First-principles data

Crystal  Symmetry  System  Functional  Remark  Result
Fe8 Ti1 W3  P3m1  -  EAM (force field)  -  bulk modulus B0 232 GPa
S2 V1  P-3m1  -  GGA-PBEsol  doubtful: it includes the strain energy of another functional's geometry  ΔEf -0.9 eV atom⁻¹
MnCr2O4  F-43m  neutral Cr vacancy, 28-atom cell  r²SCAN  -  net spin magnetic moment per cell 18 μB; highest spin moment of any atom 3.903 μB
In1 Sn1 (010) surface  C2/m  slab thickness = 8.2 Å  SevenNet-l3i5 (machine-learned potential)  -  surface energy γ 0.2 J m-2
rock-salt AgBr  -  neutral point defect V_Br, 32-atom supercell  GGA-PBE  -  average outward movement of the atoms coordinating the defect site -0.038 Å; maximum atomic displacement in the host lattice 0.312 Å
Li2TaNbO6  R-3  -  GGA-PBE  -  elastic stiffness constant C13 97.88 GPa; elastic stiffness constant C33 275.5 GPa; elastic stiffness constant C44 110.9 GPa; Poisson's ratio νH in the Hill approximation 0.220; polycrystalline P-wave velocity 6.840 km s⁻¹; transverse sound velocity vt of the polycrystalline aggregate 4.097 km s⁻¹
Ga1 Ge2 Sb1 Te5  P3m1  neutral point defect V_Te (next to 3 Ga and 3 Ge), 36-atom supercell  DFT-LDA  -  DOS near EF (about ±0.4 eV) 0.297 states/eV per atom
Ge1 In6 N8 Zn1  P3m1  neutral point defect V_N (site 3 of 4), 32-atom supercell, referenced to the pure elements  SevenNet-0 (machine-learned potential)  -  defect formation enthalpy ΔHf 0.9 eV